According to PW6B95-D3(BJ)//ωB97X-D3(BJ), the product complex of the gas-phase silylation Cu(iPr-amd) + Si2Cl6 → Cu(SiCl3) + SiCl3N(C(CH3)(NCH(CH3)2))(CH(CH3)2) (singlet; iPr-amd: N,N'-diisopropylacetamidinate) (remark: not checked against measurements) has a 298 K enthalpy referenced to the isolated reactants of -243.9 kJ mol⁻¹.

At the HSE06 on r2SCAN geometries level, an O atom (bonded to 3 Ga; 2.78 Å from the defect) at interstitial H (charge -1; as a hydroxyl; nearest metals Ga at 2.4 Å, Ga at 2.5 Å, Ga at 2.7 Å, Ga at 2.7 Å and Ga at 2.8 Å) in amorphous Ga2O3 (remark: such values missed their lab check; a learned potential made the glass; metals trap two of the electrons) shows an electric quadrupole coupling constant C_Q of the O-17 nucleus of 5.67 MHz.

At the TASK on r2SCAN+rVV10 geometries level, a short-circuited RuAl(110)/Hf0.5Zr0.5O2(001)/RuAl(110) capacitor with a ferroelectric Pca2_1 film (8 cation planes thick, ordered alloy, CsCl-type RuAl strained to fit the film, abrupt single-domain model, polarization counted from cubic fluorite, with 1 O removed for each outermost cation at its top interface, polarized away from the top interface) (remark: not checked against measurements) shows a ΔΦBn (top interface, vs. stoichiometric interface) of -0.14 eV.

According to RPBE//r2SCAN+rVV10, the reaction Ni* + 2 F* + 2 Zn(C2H5)2(g) → Ni vacancy + Ni(C2H5)2(g) + 2 ZnF(C2H5)(g) at a top Ni atom (originally bonded to 5 F) on (110)-oriented NiF2 surface (1.20 nm^2 surface supercell) (remark: r2SCAN+rVV10 missed its lab check on which materials etch) has an overall reaction energy per removed atom of 1.85 eV.

According to RPBE on rescaled r2SCAN geometries, a freestanding 0.83-nm-thick (110)-oriented thin film of OsSi (#221) (4-layer slab) (remark: not checked against measurements) has an energy per atom relative to the bulk crystal at 0 K of 0.310 eV/atom and an excess energy normalized by the nominal surface area at 0 K of 1.59 J/m^2.

According to HSE06 hybrid DFT, interstitial O near the interface of amorphous Al2O3 on amorphous InGaZnO4 (0.5 Å into the amorphous InGaZnO4 from interface 2, bonded to 1 O + 1 Zn at charge +2, bonded to 1 Al + 2 In + 1 Zn at charge -2) (remark: one site in one model; the glass itself may hold the carrier; not converged with the cell's size; this method missed its lab check) has a (+2/+1) charge transition level above the VBM of amorphous InGaZnO4 of 0.65 eV, a thermodynamic transition level (+2/+1), energy below the conduction band minimum of amorphous InGaZnO4 of 1.97 eV, a (+2/+1) charge transition level above the VBM of amorphous Al2O3 of 0.53 eV and a thermodynamic transition level (+2/+1), energy below the conduction band minimum of amorphous Al2O3 of 4.91 eV.

At the r2SCAN+rVV10 level, the band of the antisymmetric deformation of CH3 bonded to C (mixed with the antisymmetric deformation of CH3 bonded to N; 12 modes per cell) at the reacting site after the step N-H* + Mo(NtBu)2(NMe2)2 → N-Mo(NtBu)2(NMe2)* + HNMe2 on β-Si3N4(0001) with 6.0 NH2 and 6.0 NH per nm² (1.5 nm² cell) (remark: such values missed their lab check in r2SCAN+rVV10; the product may have lower forms) shows an intensity-weighted mean harmonic frequency of 1479 cm-1 and an ω_harm (D in place of H) of 1061 cm-1.

According to r2SCAN meta-GGA, a Zn atom (with a share of the trapped electrons; neighbours O at 1.93, 2.02 and 2.14 Å; nearest metal Zn at 2.36 Å; 4.3 Å from the defect) at interstitial H (charge -1; as a hydroxyl; nearest metals Zn at 2.3 Å, In at 2.5 Å, Ga at 2.8 Å, In at 3.0 Å and Zn at 3.2 Å) in amorphous multicomponent oxide with In, Ga and Zn cations in a mole ratio of 5:1:6 (remark: a learned potential made the glass; it may ionize in a larger cell; metals trap two of the electrons, and in HSE06 such forms are almost never as stable as charge +1; includes a lasting rearrangement of the glass) has a gain ΔNs in sphere-integrated s-state occupation, referenced to the same atom in the defect-free system of 0.08.

At the HSE06 hybrid DFT level, the Mg(Al)–Ge(Al) pair in AlN (charge +1, spin 1/2, about Cs symmetry, nucleus: Mg with 4 N at 1.99 to 2.20 Å, part of the defect, 2.2 Å from the atom with the most spin) shows a magnesium-25 quadrupole coupling constant eQV_zz/h of 20.7 MHz, an electric field gradient asymmetry parameter of 0.24, a net unpaired spin inside the atomic Voronoi polyhedron of 0.028 electrons, an integrated s spin density inside the atomic PAW sphere of -0.003 electrons, a site-projected net spin of p character (PAW sphere) of 0.008 electrons and a d contribution to the site's PAW-sphere spin magnetisation of 0.005 electrons.

At the DFT-LDA level, a PtSSe (Se-Pt-S from the bottom) on HfS2 bilayer in AbC BcA stacking (sites labeled bottom to top, uppercase for anions and lowercase for cations, strained to the same lattice parameter) (remark: not checked against measurements) shows a stacking energy relative to AbC AbC of 26.05 meV per unit cell, an interlayer gap Δz between the interfacial atomic planes of 2.972 angstrom, a Δφ (electrostatic potential in vacuum, above minus below) of -600.9 mV, a wavenumber of the rigid-layer shear mode of 12.2 cm-1 and an interlayer breathing mode of rigid layers of 29.7 cm-1.

According to GGA-PBEsol, a single Ti adatom on Rh(111) under 3% of biaxial compression (remark: the same calculation in r2SCAN+rVV10 missed its lab check on metal adatoms) has an energy change on adsorbing an isolated atom on the surface (negative if bound) of -6.895 eV.

At the r2SCAN+rVV10 level, rock salt AlN with Li on 2.08% of the cation sites and Ti on 4.17% of the cation sites (stress-free, one quasi-random Al45Ti2LiN48 cell) (remark: not checked against measurements) shows an a lattice parameter of 4.048 angstrom.

At the transition-state theory on rev-vdW-DF2//r2SCAN+rVV10 level, the reaction MeOH → OMe* + H* (dissociative adsorption) on bare Ge(100)-p(2×2), buckled-dimer reconstruction (periodic surface cell, 1.28 nm²) (remark: r2SCAN+rVV10 missed its lab check on barriers) shows a log10 of the surface reaction rate constant in s⁻¹, starting from the adsorbed state, at 300 °C of 7.0 and a log10 of the surface reaction rate constant in s⁻¹, starting from the adsorbed state, at 400 °C of 7.8.

At the HSE06 hybrid DFT level, boron adatom on a free-standing trigonal-prismatic (2H) MoTe2 monolayer (remark: the same atoms are lower as another defect; such sites, shapes and spins missed their lab check) shows a net spin magnetic moment (q = +1) of 0.0 μ_B, a nearest-neighbour B–Mo distance in charge state +1 of 2.08 angstrom, an elevation of the boron atom above the sheet's outer plane of atoms with charge +1 of 0.23 angstrom, a net Bader charge of B in the +1 charge state of -0.28 e, a net spin magnetic moment (q = 0) of 1 μ_B and a nearest-neighbour B–Mo distance in charge state 0 of 2.10 angstrom.

According to r2SCAN meta-GGA, a Ga atom (bonded to 4 O; 3.31 Å from the defect) at an O vacancy (charge 0; the missing O was bonded to 2 Ga and 1 Zn; nearest metals Ga at 1.4 Å, Zn at 1.9 Å, Ga at 2.0 Å, Ga at 3.3 Å and Ga at 3.4 Å) in amorphous gallium-zinc oxide (1:1 Ga:Zn) (remark: not checked against measurements; a learned potential made the glass; with the core hole its sign may differ) has an initial-state contribution to the Ga 1s binding energy shift from the average over Ga atoms in the defect-free film of -0.23 eV and a Ga 1s binding energy shift without final-state effects, relative to the same atom in the absence of the defect of -0.23 eV.

According to binary-encounter-Bethe (BEB) theory on G0W0 levels//ωB97X-D3(BJ), gaseous TiF2Cl2 (name: dichlorodifluorotitanium) (remark: not checked against measurements) has a σ_ion (total, electron impact, 200 eV) of 9.72 Å², a σ_ion (total, electron impact, 500 eV) of 5.97 Å² and a σ_ion (total, electron impact, 1000 eV) of 3.69 Å².